According to PBE, Sr2MgIrO6 (Fm-3m) (+2% biaxial strain in the (111) plane) has a mean density of states in a window of roughly ±0.2 eV centred on EF of 0.705 states/eV per atom, an energy relative to the unstrained structure of 7.085 meV per atom and an average in-plane stress (tensile positive) of 4.583 GPa.
At the GFN1-xTB (tight binding) level, Ge8SiC (Imm2, orthorhombic) (+2.25% shear strain between [100] and [010]) shows a mean density of states in a window of roughly ±0.2 eV centred on EF of 0.057 states/eV per atom, an energy relative to the unstrained structure of 1.045 meV per atom and a shearing stress (τ) of 0.694 GPa.
At the PBE level, lead tin oxide (Pb3SnO) (Pm-3m, cubic) (remark: doubtful) shows a mean density of states in a window of roughly ±0.2 eV centred on EF of 0.312 states/eV per atom.
At the r2SCAN level, Ti3ZrSi2Ge2 (Pmm2, orthorhombic) (at 12 GPa) shows a mean density of states in a window of roughly ±0.2 eV centred on EF of 0.486 states/eV per atom.
According to PBE, an ultrathin sheet of VZrSe2Te2 has a mean density of states in a window of roughly ±0.2 eV centred on EF of 0.532 states/eV per atom and an electron spin polarization in an energy window around EF of 51.10 %.
According to vdW-DF-cx, In2PSb (R3m, rhombohedral) (+0.75% uniaxial strain along [0001]) has a mean density of states in a window of roughly ±0.2 eV centred on EF of 0.050 states/eV per atom, an energy relative to the unstrained structure of 0.425 meV per atom and a uniaxial stress (tension positive) of 0.584 GPa.
At the PBEsol level, zirconium tin telluride (ZrSnTe4) (P-4m2, tetragonal) shows a mean density of states in a window of roughly ±0.2 eV centred on EF of 0.564 states/eV per atom.
At the r2SCAN level, MgPd6Au intermetallic (P4/mmm, tetragonal) shows a mean density of states in a window of roughly ±0.2 eV centred on EF of 0.972 states/eV per atom.
According to r2SCAN, MoSb2 (Pnnm) has a mean density of states in a window of roughly ±0.2 eV centred on EF of 0.692 states/eV per atom.
According to SCAN, Pb5C3Ge2 (P3m1) has a mean density of states in a window of roughly ±0.2 eV centred on EF of 0.232 states/eV per atom.
According to PBE, Cu2Cd2N (P4/mmm) has a mean density of states in a window of roughly ±0.2 eV centred on EF of 0.372 states/eV per atom.
At the PBEsol level, Cd (Fm-3m) shows a mean density of states in a window of roughly ±0.2 eV centred on EF of 0.378 states/eV per atom, a Fermi-surface average of vF of 14.48 10⁵ m/s, an elastic stiffness c11 of 87.49 GPa, an elastic stiffness c12 of 47.58 GPa and an elastic stiffness c44 of -3.73 GPa.
According to rev-vdW-DF2, ZrWS2 (Pmm2) has a mean density of states in a window of roughly ±0.2 eV centred on EF of 0.538 states/eV per atom and a Fermi-surface average of vF of 4.724 10⁵ m/s.
According to PBE+rVV10L, Pt3PdSiGe3 (Pm, monoclinic) (-0.8% biaxial strain in the (010) plane) has a mean density of states in a window of roughly ±0.2 eV centred on EF of 0.243 states/eV per atom.
According to PBEsol, Nb2CN (P4/mmm, tetragonal) (+1% biaxial strain in the (001) plane) has a mean density of states in a window of roughly ±0.2 eV centred on EF of 0.434 states/eV per atom, a Fermi-surface average of vF of 8.035 10⁵ m/s and an average in-plane stress (tensile positive) of 7.160 GPa.
At the r²SCAN+rVV10 level, Ti2AgIn (P4mm) (+1% uniaxial strain along [100]) shows a mean density of states in a window of roughly ±0.2 eV centred on EF of 0.856 states/eV per atom and a Fermi-surface average of vF of 2.919 10⁵ m/s.
According to PBE, tantalum tungsten nitride (TaWN2) (P3m1, trigonal) has a mean density of states in a window of roughly ±0.2 eV centred on EF of 0.624 states/eV per atom.
According to vdW-DF-cx, cupric oxide (CuO) (P4_2/mmc, tetragonal) has a mean density of states in a window of roughly ±0.2 eV centred on EF of 0.537 states/eV per atom and a Fermi-surface average of vF of 3.080 10⁵ m/s.
According to r2SCAN, neodymium iron silver silicide (NdFeAgSi3) (P-6m2, hexagonal) (remark: doubtful: the average over energy may be far from the value at the Fermi level itself, and can even change the other way) has a mean density of states in a window of roughly ±0.2 eV centred on EF of 1.092 states/eV per atom.
According to LDA, Pd4AuAgSn4 intermetallic (Pm, monoclinic) has a mean density of states in a window of roughly ±0.2 eV centred on EF of 0.343 states/eV per atom.
At the vdW-DF-cx level, sodium lithium niobium selenide (NaLiNbSe2) (P3m1, trigonal) shows a mean density of states in a window of roughly ±0.2 eV centred on EF of 0.450 states/eV per atom.
According to revTPSS, beta-strontium disilicide (I4_1/amd, tetragonal) has a mean density of states in a window of roughly ±0.2 eV centred on EF of 0.270 states/eV per atom.
According to PBE, B2 cobalt aluminide has a mean density of states in a window of roughly ±0.2 eV centred on EF of 0.448 states/eV per atom, a Fermi-surface average of vF of 3.079 10⁵ m/s, a modulus of rigidity (Hill average) of 109.5 GPa, an E_Hill of 272.9 GPa, an elastic stiffness c11 of 279.8 GPa and an elastic stiffness c12 of 129.3 GPa. When it is measured, the Young's modulus is 300 GPa (B2, 250 K).
According to SCAN, SnGeSi3 (R3m, rhombohedral) has a mean density of states in a window of roughly ±0.2 eV centred on EF of 0.050 states/eV per atom.